Simulation summary

formula, symmetry, case, functional, result
La4Cu3MoO12, P63/mmc, -, r2SCAN+U, bulk modulus B0 117 GPa
Al2W3N6, P6322, -, r2SCAN, D_calc 10.73 g/cm³; energy relative to competing phases 10 meV/atom; cohesive energy (E_coh) 6.40 eV/atom
RuCu2Te3, C2/m, -, r2SCAN+rVV10, net magnetic moment μ 0.00 μ_B/atom
Mg3SbP, C2/m, -, r2SCAN+rVV10, E_f -0.64 eV/atom
Ir2OS3, P1, -, r2SCAN+rVV10, computed minimum direct band gap 0.88 eV
L10 PdNi, P4/mmm, -, PBEsol, average volume per atom 12.6 Å3/atom
BiRhO3, R3c, -, r2SCAN, average volume per atom 12.4 Å3/atom
Pt3Y2Si, Cm, -, r2SCAN, E_f -1.25 eV/atom
Ru3Ge2, I4/mmm, -, r2SCAN, net magnetic moment μ 0.00 μ_B/atom
Sc6Si, P-1, no spin, r2SCAN, E_f -0.23 eV/atom
Fe9C2, P321, -, r2SCAN, "μ0H_a (r2SCAN, self-consistent) 3.3 T; self-consistent magnetic hardness factor κ at the r2SCAN level 0.86; (BH)max upper limit (r2SCAN, self-consistent) 989 kJ/m³; magnetisation μ_0M computed with the r²SCAN functional 2.23 T"
V2AgO5, Pna2_1, -, r2SCAN+U, E_f -1.97 eV/atom
guanajuatite (bismuth selenide), -, -, r2SCAN+D4, net magnetic moment μ 0.00 μ_B/atom
PdFeMg2Ge2, P4/nmm, -, r2SCAN, E_f -0.28 eV/atom
Ti3SrO4, Cmcm, -, r2SCAN+U, D_calc 4.94 g/cm³; energy relative to competing phases 104 meV/atom; N(EF) 0.15 per eV per atom
MgCd2Ge3P6, I-42d, "light: 520, lifetime: 1, gap: HSE06, bands: semilocal", AMSET (on r2SCAN's bands), electron mobility in the cell 487.4 cm²/(V s); hole mobility μp in the solar cell 319.9 cm²/(V s)
InAl2As3, Imm2, -, r2SCAN, modulus of elasticity in shear 39 GPa; Young's modulus E 99 GPa
MnCuOSe, Pmmn, -, r2SCAN, E_f -1.05 eV/atom
ScRhTe3, P-31c, no spin, r2SCAN+rVV10, D_calc 6.46 g/cm³; cohesive energy (E_coh) 4.37 eV/atom; N(EF) 0.056 per eV per atom
MoFeY2O6, R3, -, r2SCAN+U, D_calc 5.71 g/cm³; energy relative to competing phases 47 meV/atom
WCo2B, Cmcm, -, r2SCAN, E_f -0.18 eV/atom
FeHfP, Pnma, no spin, r2SCAN, D_calc 10.95 g/cm³; cohesive energy (E_coh) 5.73 eV/atom; N(EF) 0.724 per eV per atom
LiBe2H3(BH4)2, I-4, (100) surface, r2SCAN, E_surf 0.09 J/m^2
Pd3NiSe, P2_1, -, r2SCAN, average volume per atom 14.8 Å3/atom